With r2SCAN, we obtain for Yb2Au3Sn2 in R-3m a mean Bader charge on ytterbium atoms of 1.47 e, a mean Bader charge on gold atoms of -1.05 e and a mean Bader charge on tin atoms of 0.10 e.
With r2SCAN, we obtain for Ti2Rh3Ir3 in No. 47 a D(E_F) of 0.71 per eV per atom.
With r2SCAN, we obtain for La2RhGe2 in C2/m a La 5d partial density of states at the Fermi level per eV per La atom of 0.72, a La 4f partial density of states at the Fermi level per eV per La atom of 0.080, a Rh 4d partial density of states at the Fermi level per eV per Rh atom of 0.62, a Ge 4s partial density of states at the Fermi level per eV per Ge atom of 0.020 and a Ge 4p partial density of states at the Fermi level per eV per Ge atom of 0.49.
With r2SCAN+rVV10, we obtain for Tl3Zn2Cl2F5 in I4/mmm a principal component of the electric field gradient at the zinc site of -3.20 ×10²¹ V/m², a Zn-site field-gradient asymmetry parameter of 0.00, a magnitude of C_Q(Zn) of 9.43 MHz, a Zn NQR frequency ν_NQR (highest line) of 2.83 MHz, a principal component of the electric field gradient at the chlorine site of 7.54 ×10²¹ V/m² and a Cl-site field-gradient asymmetry parameter of 0.00.
With r2SCAN, we obtain for Y4IrCu3 in No. 25 (remark: metallic, and in good metals electrons carry most of the heat) a K/μ of 3.18, a P-wave velocity V_P of 4.00 km s⁻¹, a speed of sound (transverse waves) of 1.88 km s⁻¹, an average speed of sound of 2.12 km s⁻¹, a T_D of 227 K and a minimum lattice thermal conductivity of 0.56 W/m·K.
With r2SCAN, we obtain for VW3Mo2 in No. 65 a mean Bader charge on vanadium atoms of 0.77 e, a mean Bader charge on tungsten atoms of -0.27 e and a mean Bader charge on molybdenum atoms of 0.02 e.
With r2SCAN, we obtain for Ca5Pd4In in No. 123 a Ca 3d partial density of states at the Fermi level per eV per Ca atom of 0.31, a Pd 4d partial density of states at the Fermi level per eV per Pd atom of 0.11, an In 5s partial density of states at the Fermi level per eV per In atom of 0.057 and an In 5p partial density of states at the Fermi level per eV per In atom of 0.92.
With r2SCAN, we obtain for VRu2Rh5 in No. 42 a principal component of the electric field gradient at the vanadium site of -2.78 ×10²¹ V/m², a V-site field-gradient asymmetry parameter of 0.40, a magnitude of C_Q(V) of 3.49 MHz, a V NQR frequency ν_NQR (highest line) of 0.736 MHz, a principal component of the electric field gradient at the ruthenium site of -1.85 ×10²¹ V/m² and a Ru-site field-gradient asymmetry parameter of 0.00.